Computed values

cubic CoSi2 (Fm-3m), randomly distributed Sn_Si substitutional defects, Si-site fraction 4%, overall site fraction 2.9/100 by PBEsol -> typical nearest-neighbor distance d(Sn–Sn) 4.19 Å, typical separation of Sn from its nearest Co neighbour 2.43 Å, typical separation of Sn from its nearest Si neighbour 2.72 Å, typical nearest-neighbor distance d(Co–Co) 3.69 Å, typical separation of Co from its nearest Si neighbour 2.28 Å, typical nearest-neighbor distance d(Si–Si) 2.62 Å